DFT results

Crystal; Space group; Functional; Result
CsF2; I4/mmm; r2SCAN shifted to the HSE06 gap; "long-wavelength index of refraction 1.55; ε∞ 2.40; refractive index at a wavelength of 589 nm 1.58; birefringence Δn at long wavelengths 0.352; birefringence at a wavelength of 589 nm 0.412; direct absorption onset at α = 1 μm⁻¹ 4.46 eV"
Cs2FeCrS4; Fddd; r2SCAN+rVV10; "E above hull 12 meV per atom; atomisation energy per atom 3.98 eV/atom; density ρ 3.60 g cm⁻³"
Sr4AlSn3; Pmm2; r2SCAN meta-GGA; K0 36 GPa
DyCu3S3; R-3; r2SCAN meta-GGA; ΔHf -1.02 eV/atom